Simulation summary

crystal  space group  theory  result
ordered Cs0.875Na0.125Si  Pa-3  r2SCAN  avg. Bader charge (Cs) 0.71 e; avg. Bader charge (Na) 0.80 e; avg. Bader charge (Si) -0.72 e
Sr2IrGe  Amm2  r2SCAN  mean atomic volume 28.1 Å³ per atom
Ba2Zn3Ga5  P-4m2  r2SCAN  mean atomic volume 22.0 Å³ per atom
Li3(TeO3)(OH)  P21/m  r2SCAN+rVV10  avg. Bader charge (Li) 0.89 e; avg. Bader charge (H) 0.54 e; avg. Bader charge (Te) 2.28 e; avg. Bader charge (O) -1.38 e
Cs2MnP2O7  Pnma  HSE06  computed minimum direct band gap 5.02 eV
TlIn5S6  P21/m  r2SCAN+rVV10 shifted to the HSE06 gap  computed offset of the absorption onset above the band gap 0.41 eV; absorption threshold for vertical transitions at α = 10 μm⁻¹ 2.86 eV; absorption coefficient at 589 nm from direct transitions 1.9 per μm; ideal solar cell efficiency η (thickness L = 0.5 μm, direct absorption) 20.2 %
La4Ir3  I-43d  r2SCAN  mean Bader basin volume V_Bader of La 22.1 Å3; mean Bader basin volume V_Bader of Ir 31.0 Å3
MgNiIn4  Cmcm  r2SCAN  ρλ along the worst axis 22.0 ×10⁻¹⁶ Ω m²
RbAg2VO4  I-42m  r2SCAN  E_hull 17 meV per atom; atomisation energy per atom 4.45 eV/atom; density 5.46 g/cm3
Tb3CuSiS7  P63  r2SCAN  number of 5d electrons per terbium atom in filled states 1.8; number of 3d electrons per copper atom in filled states 9.7; copper 3d band centre (filled states only, valence band top at zero) -1.78 eV; number of 3p electrons per silicon atom in filled states 2.2; number of 3p electrons per sulfur atom in filled states 4.7; sulfur 3p band centre (filled states only, valence band top at zero) -2.79 eV
YScAu2Ga2  P-3m1  r2SCAN  ε2 at 0.5 eV excluding the intraband (Drude) term 23; ε2 at 0.75 eV excluding the intraband (Drude) term 28; ε2 at 1 eV excluding the intraband (Drude) term 27; ε2 at 1.25 eV excluding the intraband (Drude) term 29; ε2 at 1.5 eV excluding the intraband (Drude) term 22; ε2 at 2 eV excluding the intraband (Drude) term 17
InCrZrS3  Cmcm  r2SCAN  d(log moment)/d(log volume) 0.33; B 38.1 GPa